First-principles data

r2SCAN meta-GGA gives an In atom (bonded to 5 O and 1 H; to 6 O without the defect; 1.89 Å from the defect) at an O vacancy holding one H (charge +1; as H on metal; the missing O was bonded to 2 In, 1 Ga and 1 Zn; nearest metals In at 2.1 Å, Zn at 2.2 Å, Ga at 2.2 Å, In at 2.8 Å and Ga at 3.3 Å) in a-InGaZnO4 model prepared by cooling at 3 K/ps (remark: not checked against measurements; a learned potential made the glass; includes a lasting rearrangement of the glass; without the cell's charged background, about 0.2 eV higher per unit of positive charge; with the core hole its sign may differ) an In 1s binding energy shift without final-state effects, relative to the In average in the defect-free film of -0.15 eV and a change in the atom's initial-state In 1s binding energy on introducing the defect of -0.09 eV.